1. diamond cubic Si [Fd-3m], substitutional chlorine, charge +2, spin 1/2, about C2v symmetry, nucleus: Si with 3 Si at 2.33 to 2.35 Å and 1 Cl at 2.47 Å, 4.42 Å from the atom with the most spin, mean of 2 alike: DD-PBE0 on HSE06 geometries (remark: the isotropic part lacks core polarization) ²⁹Si isotropic hyperfine coupling constant -12.6 MHz, ²⁹Si dipolar hyperfine coupling T (A∥ = a_iso + 2T) -9.22 MHz